At the r²SCAN level, the (10-10) surface of CaPd5 (P6/mmm) shows a meta-GGA (r2SCAN) adsorption energy for *O of -0.15 eV, an E_ads of CO (r2SCAN) of -1.91 eV and a ΔE(O*) − ΔE(CO*) computed with r2SCAN of 1.754 eV.
According to r2SCAN+rVV10, the Hg1 Na4 Se3 (010) surface (Cc, No. 9) has a γ_surf of 0.39 J/m2.